First-principles data

Cu2Ga2Sr3O5Se2 [#139]
functional: r2SCAN
calculated energy gap: 0.27 eV

Pt7Mn3 [#12], ε_[010] = -3%, uniaxial
functional: r2SCAN
calculated energy gap: 0.00 eV

tungsten diarsenide [#12], under biaxial strain of +1.6% in the (001) plane
functional: r2SCAN
calculated energy gap: 0.00 eV

CuRh [#221]
functional: HSE06
calculated energy gap: 0.00 eV